DFT results

We ran PET-OMAD-S (machine-learned potential) on B1 Ga2 Ti6 (P-62m, hexagonal) and found that its C44 is 89.93 GPa, its highest zone-center phonon frequency of the computed cell is 596.8 cm⁻¹, its ν_H is 0.262, its longitudinal acoustic velocity (polycrystalline average) is 6.343 km/s, its transverse acoustic velocity v_T in polycrystalline form is 3.602 km/s and its θ_D from the mean sound velocity is 484.7 K.